* a Si vacancy near the interface of SiO2 on the polar faces of 4H-SiC, 0.7 Å into the 4H-SiC from interface 1, the Si face, (0001), of 4H-SiC against SiO2: HSE06 hybrid DFT (remark: one site in one model; this method missed its lab check) transition level above valence band of 4H-SiC (-2/-3) 2.83 eV